DFT results

Compound & System & Theory & Remark & Result \\
\hline
free-standing 2H-WTe$_2$ monolayer with Ti at the W site & - & rev-vdW-DF2 & such values missed their lab check & trap level E$_t$ − E$_v$ (2-/1-) 1.12 eV; trap depth E$_c$ − E$_t$ (2-/1-) -0.02 eV; vacuum-aligned ε(-1/-2) -3.78 eV \\
silicon & $\mathrm{Au_{Si}}$-$\mathrm{O_{i}}$ associate, total magnetization (μB): 1 for q = 0, 0 for q = -1 & HISS & this method missed its lab check & acceptor ionization energy (1-/0) 0.87 eV; trap depth E$_c$ − E$_t$ (1-/0) 0.55 eV \\
interstitial O near the interface of amorphous Al2O3 on amorphous InGa3Zn2O8 & 0.2 Å into the amorphous InGa3Zn2O8 from interface 1, bonded to 1 O at charge +2, bonded to 2 Ga + 2 Zn at charge -2 & DFT-HSE06 & one site in one model; the defect moves or rebonds away from this site & total spin magnetisation in charge state 0 0.00 μB; shortest bond length of the O atom, to Al, charge state 0 1.753 Å; IAO-based partial atomic charge on O at total charge 0 -0.96 e \\
polar o-Hf$_{0.5}$Zr$_{0.5}$O$_2$ with 6.25% of the cations replaced by Ca and 3.12% of the O sites left vacant as compensation & (111) film with ε$_{xx}$ = ε$_{yy}$ = +2% in the film plane, one Hf$_{15}$Zr$_{15}$Ca$_2$O$_{62}$ SQS supercell, homogeneous reversal via space group Pbcm, O atoms traversing the cation planes & r2SCAN+rVV10 & not checked against measurements & barrier height for polarization switching 150.3 meV per formula unit; energy offset of the reversed-polarization state from the starting state, without dopant migration 0.2 meV per formula unit; spontaneous polarization P$_s$ (half the switched charge along c) 67.3 μC/cm²; spontaneous polarization along the film normal 38.1 μC/cm² \\
Al(C$_2$H$_5$)$_3$_ad → Al(C$_2$H$_5$)$_2$_ad + C$_2$H$_5$_ad on Ta-precovered Al$_3$Ta(110) (Al-term., 17.9 Ta_ad/nm²) & lateral cell area: 1.4 nm² & harmonic transition-state theory on optB88-vdW//rev-vdW-DF2 & the same calculation in rev-vdW-DF2 missed its lab check on clean surfaces' barriers; an adsorbed state may be short-lived; it may split as it lands; no saddle, as the path falls straight to the products; may be too fast, as any rise to the separated fragments isn't counted & log10(k$_f$/s⁻¹) at 200 °C 13.0; log10(k$_f$/s⁻¹) at 300 °C 13.1; log10(k$_f$/s⁻¹) at 400 °C 13.1 \\
bare m-HfO$_2$($\bar{1}$11) surface & S atom (in CH3S; bonded to C, and to 2 Hf of the surface; accepting an H bond from O) of reacted MeSH (split into CH3S (on Hf) and H (on O)), surface concentration Γ = 0.76 nm⁻² & HSE06 ΔSCF on r2SCAN+rVV10 geometries & its lab check passed, but had no case like this; other products may be lower & BE(S 2p3/2) relative to E$_{vac}$ of the surface prior to adsorption (single-line experimental calibration) 166.80 eV \\
surface decomposition of AlH$_3$Cl* to AlH$_3$* + Cl* on the Al termination of NiAl(100) & - & harmonic transition-state theory on RPBE//rev-vdW-DF2 & - & log10(k$_f$/s⁻¹) at 200 °C 7.8; log10(k$_f$/s⁻¹) at 300 °C 8.6; log10(k$_f$/s⁻¹) at 400 °C 9.2; log10 k$_b$ (s⁻¹ per site, unit coverages) at 300 °C 9.2 \\
bare In0.5Ga0.5As(110) & O atom (bonded to As and 2 Ga of the surface) of reacted O3 (split into O2 (on As and Ga) and O (on As and Ga)), coverage 0.69 per nm² & r2SCAN ΔSCF on r2SCAN+rVV10 geometries & not checked against measurements; the alloy is an ordered stand-in; other products may be lower & O 1s core-level shift with respect to O bound to another O in gaseous O$_3$ -6.19 eV; initial-state contribution to the O 1s core-level shift relative to O bonded to O in gas-phase O$_3$ -2.40 eV; core-hole relaxation part of ΔE$_B$(O 1s) w.r.t. O bound to a neighbouring O in gas-phase O$_3$ -3.79 eV \\
hydroxylated (0001) surface of hexagonal La$_2$O$_3$ with 10.0 OH groups per nm² & C atom (in C5H7O2; bonded to H and 2 C) of reacted acetylacetone (enol) (split into C5H7O2 (on La) and H (on O)), surface concentration Γ = 0.83 nm⁻² & PBEsol ΔSCF on r2SCAN+rVV10 geometries & its lab check passed, but had no case like this; one of several forms of this termination; the surface is metastable, as it has a lower form; other products may be lower; a little less sure, as it converged slowly & BE(C 1s) relative to E$_{vac}$ of the surface prior to adsorption (single-line experimental calibration) 288.19 eV \\
Al(CH$_3$)$_2$Cl···GeH$_3$ pre-reaction complex for gas-phase abstraction leading to Al(CH$_3$)$_2$ + GeH$_3$Cl & doublet state & PBE0-D3(BJ)//ωB97X-D3(BJ) & not checked against measurements & enthalpy change from the free reactants at 298 K -35.5 kJ/mol \\
additional zinc atom in the amorphous ZrB$_2$ matrix & largest interstitial voids as initial sites, relaxed, arithmetic mean over sites & DFT-r2SCAN & this method missed its lab check; a learned potential made the glass; single hops understate the barrier to diffusion & minimum single-hop barrier 1.87 eV; saddle-point solution energy of the lowest-barrier hop vs. bulk Zn 2.48 eV \\
reaction Ru(dmbd)(CO)3* → Ru(dmbd)(CO)2* + CO* on Ru(0001) precovered with 7.5 NH per nm² & 1.59 nm² cell, dmbd: 2,3-dimethylbutadiene & rev-vdW-DF2 & this method missed its lab check on clean surfaces' barriers; a ligand is bound by another atom than usual; the layer has a lower arrangement that the search missed & E$_a$ from the adsorbed reactant 0.14 eV \\